With r2SCAN meta-GGA, we obtain for As_Te in ZnTe (space group No. 216) (q = -1) an arsenic–zinc distance for the 4 closest zinc neighbors of 2.40 Å and a force constant k of the As–Zn stretch (4 nearest Zn atoms) of 6.0 eV/Å².